{"formula": "ZnPb2", "sg": "I4/mcm", "xc": "PET-OMAD-S (machine-learned potential)", "Voigt–Reuss–Hill shear modulus [GPa]": 11.72, "Young's modulus (Voigt–Reuss–Hill average) [GPa]": 32.52, "elastic stiffness coefficient c11 [GPa]": 60.41, "elastic stiffness coefficient c12 [GPa]": 41.96, "elastic stiffness coefficient c13 [GPa]": 42.23, "elastic stiffness coefficient c33 [GPa]": 57.42}
{"formula": "InAlAsBi", "sg": "R3m", "xc": "SevenNet-l3i5 (machine-learned potential)", "Voigt–Reuss–Hill shear modulus [GPa]": 14.59, "Young's modulus (Voigt–Reuss–Hill average) [GPa]": 39.10, "elastic stiffness coefficient c11 [GPa]": 59.34, "elastic stiffness coefficient c12 [GPa]": 29.08, "elastic stiffness coefficient c13 [GPa]": 29.18, "elastic stiffness coefficient c33 [GPa]": 74.34}